DFT results

formula  system  functional  remark  energy referenced to the polar Pca21 film [meV per formula unit]
ferroelectric Pca21-phase HfO<sub>2</sub> with uncompensated V_O (1.56% of O sites)  lattice-matched to the (111) plane of the polar phase at +2% biaxial strain, in its own lowest-energy orientation, Hf<sub>32</sub>O<sub>63</sub> supercell  r²SCAN+rVV10  not checked against measurements  0.0
HfO<sub>2</sub> (polar orthorhombic Pca2₁) doped with Al on 6.25% of the cation sublattice and charge-balanced by vacancies on 1.56% of O sites  in-plane lattice fixed to the polar phase's (111) plane at -1% biaxial strain, most stable orientation of this phase, one Hf<sub>30</sub>Al<sub>2</sub>O<sub>63</sub> special quasirandom structure  PBEsol  not checked against measurements  0.0
tetragonal polymorph of ZrO<sub>2</sub> (P42/nmc) with titanium replacing 6.25% of the host cations  in-plane lattice fixed to the polar phase's (001) plane at -2% biaxial strain, most stable orientation of this phase, one Zr<sub>30</sub>Ti<sub>2</sub>O<sub>64</sub> special quasirandom structure  r²SCAN+rVV10  this method missed its lab check  12.3
tetragonal (P42/nmc) ZrO<sub>2</sub>:Sr with Sr at a cation-site fraction of 3.12% and compensating V_O at an O-site fraction of 1.56%  in-plane lattice fixed to the polar phase's (111) plane at 0% biaxial strain, most stable orientation of this phase, one Zr<sub>31</sub>SrO<sub>63</sub> special quasirandom structure  r²SCAN+rVV10  this method missed its lab check  18.5